Simulation summary

junction of amorphous HfO2 and amorphous SiO2 between TiN(001) slabs with its oxygen content raised by 1.7 atoms per square nanometer, Hf atom (bonded to 4 O at 1.95 to 2.06 Å and 1 Cl at 2.35 Å; bonded to the added Cl; 3.5 Å into the amorphous HfO2 from the electrode's outer plane) at Cl on O's site (2.4 Å into the amorphous HfO2 from the electrode's outer plane) in a stack | LAK ΔSCF on r2SCAN geometries (remark: atoms' shifts narrowly missed their lab check; one small model of the interface; the stack has a lower, rebuilt form; includes a wider rearrangement of the stack; a final state screened by an electron from the metal, up to 1 eV under the poorly screened one; the oxide's binding energies are probably too high) | difference of the Hf 4f binding energy from that of gaseous HfF4 (the solid's counted from the Fermi level, and the gas's from the vacuum level): -8.32 eV